Computed values

r²SCAN run on amorphous InGaZnO4 quenched at 3 K/ps, Zn atom (bonded to 4 O; 2.53 Å from the defect) at interstitial H (charge -1; as a hydroxyl; nearest metals Ga at 2.4 Å, Ga at 2.5 Å, Zn at 2.5 Å, Ga at 2.8 Å and In at 2.8 Å) (remark: not checked against measurements; a learned potential made the glass; the structure isn't a minimum in HSE06; metals trap two of the electrons, and in HSE06 such forms are almost never as stable as charge +1; includes a lasting rearrangement of the glass; without the cell's charged background, about 0.2 eV higher per unit of positive charge; with the core hole its sign may differ) finished: ΔEB(Zn 1s, initial state) with respect to the pristine-film Zn average = 0.42 eV, initial-state zinc 1s core-electron binding energy minus that of the same atom without the defect = 0.33 eV